HSE06-D3(BJ)//r2SCAN+rVV10 gives the reaction PH3 → PH2* + H* (opening one of the surface's Si-Si bonds) on hydrogen-terminated silicon (110) surface with one H atom on each topmost Si (supercell area of 1.25 nm²) (remark: not checked against measurements) a ΔE, separated reactants → adsorbed products of 0.20 eV.

r2SCAN predicts that vacancy-assisted Si migration in TiC (Fm-3m) (Ti-site substitutional–vacancy pair, vacancy also on the Ti site) (remark: not checked against measurements) has a solute–vacancy binding enthalpy at 0 K (positive when the pair is bound) of 0.89 eV.